First-principles data

Calculations on the Si–N scission of a water-solvated silicon nitride cluster (Si(NH2)F2-N(SiH3)2) by H3PO4 in combination with the H3O⁺ cation (associative mechanism, 3 additional explicit waters, preformed etchant complex at 1 mol/L) with ωB97M-V/C-PCM//B3LYP-D4 (remark: this method missed its lab check) yield a Gibbs free energy change from the separated reactants to the fourth intermediate (an adduct) at 25 °C of -46.5 kJ mol⁻¹, a free energy of TS5 (Si-N bond breaking) at 25 °C with respect to the separated reactants of -12.0 kJ mol⁻¹ and a G(product complex) − G(separated reactants) at 25 °C of -56.4 kJ mol⁻¹.